First-principles data

With r2SCAN, we obtain for Mg<sub>5</sub>CdZn<sub>4</sub>Sn<sub>2</sub> [I4/mmm] (+2.4% (001) biaxial strain, out-of-plane dimension fixed) a mean distance to the closest neighbouring atom of 2.935 Å, a minimum first-shell coordination distance d<sub>min</sub> of Mg of 2.867 Å and a longest Mg bond length in the first coordination shell of 3.298 Å. Calculations on ZrVS4 [Cm] (on the lattice of ZrMoS4) with r2SCAN+D3(BJ) yield a mean distance to the closest neighbouring atom of 2.420 Å and an average V-site bond length (6 nearest neighbors) of 2.401 Å. With HSE06, we obtain for NbIrSi [F-43m] (keeping the NbIrGe lattice) a mean distance to the closest neighbouring atom of 2.582 Å and an average Si-site bond length (4 nearest neighbors) of 2.582 Å. With r2SCAN, we obtain for chalcopyrite BeSiN<sub>2</sub> (+1.5% (100) biaxial strain, out-of-plane dimension fixed) a mean distance to the closest neighbouring atom of 1.764 Å, a minimum first-shell coordination distance d<sub>min</sub> of Si of 1.754 Å and a longest Si bond length in the first coordination shell of 1.755 Å. With r2SCAN, we obtain for MgZn2SeTe2 [Imm2] (+6.75% shear strain between [100] and [010]) a mean distance to the closest neighbouring atom of 2.547 Å, a minimum first-shell coordination distance d<sub>min</sub> of Zn of 2.473 Å and a longest Zn bond length in the first coordination shell of 2.652 Å. With r2SCAN, we obtain for ScCu<sub>4</sub>Au [F-43m] (keeping the ScNi<sub>4</sub>Au lattice) a mean distance to the closest neighbouring atom of 2.522 Å and an average Cu-site bond length (6 nearest neighbors) of 2.388 Å. Calculations on orthorhombic tridymite (SiO<sub>2</sub>) [C222<sub>1</sub>] (+2% (100) biaxial strain, out-of-plane dimension fixed) with HSE06 yield a mean distance to the closest neighbouring atom of 1.609 Å, a minimum first-shell coordination distance d<sub>min</sub> of Si of 1.607 Å and a longest Si bond length in the first coordination shell of 1.614 Å. With r2SCAN, we obtain for V3WSi2C2 [P3m1] (on the lattice of V3WAl2C2) a mean distance to the closest neighbouring atom of 2.215 Å and an average Si-site bond length (12 nearest neighbors) of 2.808 Å. With r2SCAN, we obtain for Cd8S6TeSe [Pm] (on the lattice of Hg8S6TeSe) a mean distance to the closest neighbouring atom of 2.589 Å and an average Cd-site bond length (4 nearest neighbors) of 2.618 Å. Calculations on Ga<sub>6</sub>P<sub>2</sub>As<sub>3</sub>Sb [P-4m2] (keeping the In<sub>6</sub>P<sub>2</sub>As<sub>3</sub>Sb lattice) with r2SCAN yield a mean distance to the closest neighbouring atom of 2.630 Å and an average Ga-site bond length (4 nearest neighbors) of 2.649 Å. Calculations on K<sub>3</sub>NbO<sub>4</sub> [Imm2] (keeping the Tl<sub>3</sub>NbO<sub>4</sub> lattice) with r2SCAN yield a mean distance to the closest neighbouring atom of 2.090 Å and a mean first-shell distance ⟨R⟩ for the K site of 2.651 Å. With r2SCAN, we obtain for MgZn<sub>4</sub>SeTe<sub>4</sub> [Imm2] (+2.4% [001] uniaxial strain, lateral dimensions fixed) a mean distance to the closest neighbouring atom of 2.638 Å, a minimum first-shell coordination distance d<sub>min</sub> of Zn of 2.539 Å and a longest Zn bond length in the first coordination shell of 2.666 Å. With r2SCAN, we obtain for LaAuSe<sub>2</sub> [C2/m] (-3% (001) biaxial strain, out-of-plane dimension fixed) a mean distance to the closest neighbouring atom of 2.534 Å, a minimum first-shell coordination distance d<sub>min</sub> of Se of 2.392 Å and a longest Se bond length in the first coordination shell of 2.392 Å. With r2SCAN+D3(BJ), we obtain for 1T-SiTe<sub>2</sub> [P-3m1] (+2% [11-20] uniaxial strain, lateral dimensions fixed) a mean distance to the closest neighbouring atom of 2.714 Å, a minimum first-shell coordination distance d<sub>min</sub> of Si of 2.714 Å and a longest Si bond length in the first coordination shell of 2.726 Å. Calculations on GeSi5C6 [Pmm2] (on the lattice of SnSi5C6) with r2SCAN yield a mean distance to the closest neighbouring atom of 1.923 Å and an average Ge-site bond length (4 nearest neighbors) of 1.997 Å. Calculations on LiYSe<sub>2</sub> [P4/mmm] (keeping the LiYS<sub>2</sub> lattice) with HSE06 yield a mean distance to the closest neighbouring atom of 2.640 Å and an average Se-site bond length (6 nearest neighbors) of 2.719 Å. With r2SCAN, we obtain for Cd<sub>5</sub>Cu [P-3m1] (keeping the Ag<sub>5</sub>Cu lattice) a mean distance to the closest neighbouring atom of 2.745 Å and an average Cd-site bond length (12 nearest neighbors) of 2.874 Å. Calculations on TaVSn [Imma] (keeping the TaVGa lattice) with r2SCAN yield a mean distance to the closest neighbouring atom of 2.640 Å and an average Sn-site bond length (6 nearest neighbors) of 2.530 Å. Calculations on Al<sub>7</sub>P<sub>3</sub>As<sub>2</sub>Sb<sub>2</sub> [R3m] (keeping the Ga<sub>7</sub>P<sub>3</sub>As<sub>2</sub>Sb<sub>2</sub> lattice) with r2SCAN yield a mean distance to the closest neighbouring atom of 2.436 Å and an average Al-site bond length (4 nearest neighbors) of 2.477 Å. With r2SCAN, we obtain for Pd<sub>4</sub>Zn<sub>2</sub>AgSn [P4/mmm] (keeping the Pd<sub>4</sub>Zn<sub>2</sub>InSn lattice) a mean distance to the closest neighbouring atom of 2.729 Å and an average Ag-site bond length (8 nearest neighbors) of 2.763 Å. With r2SCAN, we obtain for Mg<sub>2</sub>ScCu<sub>3</sub> [P4/mmm] (keeping the Mg<sub>2</sub>ScPd<sub>3</sub> lattice) a mean distance to the closest neighbouring atom of 2.774 Å and an average Cu-site bond length (14 nearest neighbors) of 2.964 Å. Calculations on HfS<sub>3</sub> [P2<sub>1</sub>/m] (applied [100]–[010] shear of +3.6%) with HSE06+D3 yield a mean distance to the closest neighbouring atom of 2.312 Å, a minimum first-shell coordination distance d<sub>min</sub> of S of 2.056 Å and a longest S bond length in the first coordination shell of 2.696 Å. Calculations on CdHg<sub>4</sub>STe<sub>4</sub> [Imm2] (keeping the MgHg<sub>4</sub>STe<sub>4</sub> lattice) with r2SCAN yield a mean distance to the closest neighbouring atom of 2.752 Å and an average Cd-site bond length (4 nearest neighbors) of 2.701 Å. Calculations on beta-PbO2 [P42/mnm] (+1.5% biaxial strain in the (110) plane, other dimensions held) with r2SCAN yield a mean distance to the closest neighbouring atom of 2.186 Å, a minimum first-shell coordination distance d<sub>min</sub> of O of 2.173 Å and a longest O bond length in the first coordination shell of 2.209 Å. Calculations on 4H-SnS2 [P63mc] (+1.12% shear strain between [1-100] and [0001]) with r2SCAN+D3(BJ) yield a mean distance to the closest neighbouring atom of 2.567 Å, a minimum first-shell coordination distance d<sub>min</sub> of Sn of 2.567 Å and a longest Sn bond length in the first coordination shell of 2.570 Å. Calculations on Ba3Sc4O9 [R-3] (+4.5% biaxial strain in the (11-20) plane, other dimensions held) with r2SCAN yield a mean distance to the closest neighbouring atom of 2.242 Å, a minimum first-shell coordination distance d<sub>min</sub> of Sc of 2.098 Å and a longest Sc bond length in the first coordination shell of 2.370 Å. With PBEsol, we obtain for RuIr<sub>3</sub> [P4/mmm] (keeping the FeIr<sub>3</sub> lattice) a mean distance to the closest neighbouring atom of 2.663 Å and an average Ru-site bond length (12 nearest neighbors) of 2.664 Å. Calculations on LaAuSO<sub>2</sub> [P2<sub>1</sub>] (-3.6% (001) biaxial strain, out-of-plane dimension fixed) with HSE06 yield a mean distance to the closest neighbouring atom of 2.117 Å, a minimum first-shell coordination distance d<sub>min</sub> of S of 2.290 Å and a longest S bond length in the first coordination shell of 2.290 Å. With HSE06, we obtain for Na2HgSiS4 [I-42m] (-4.5% uniaxial strain along [110], other dimensions held) a mean distance to the closest neighbouring atom of 2.311 Å, a minimum first-shell coordination distance d<sub>min</sub> of Na of 2.678 Å and a longest Na bond length in the first coordination shell of 2.679 Å. Calculations on Cs2TlVSe4 [I-42m] (-2.25% uniaxial strain along [110], other dimensions held) with HSE06 yield a mean distance to the closest neighbouring atom of 2.693 Å, a minimum first-shell coordination distance d<sub>min</sub> of Se of 2.269 Å and a longest Se bond length in the first coordination shell of 2.273 Å. Calculations on Cs<sub>5</sub>F<sub>4</sub>Cl [C2/m] (applied [100]–[010] shear of +1.12%) with r2SCAN yield a mean distance to the closest neighbouring atom of 3.005 Å, a minimum first-shell coordination distance d<sub>min</sub> of F of 2.932 Å and a longest F bond length in the first coordination shell of 3.345 Å. With r2SCAN, we obtain for Fr<sub>2</sub>WOCl<sub>5</sub> [I4mm] (+3% (001) biaxial strain, out-of-plane dimension fixed) a mean distance to the closest neighbouring atom of 2.562 Å.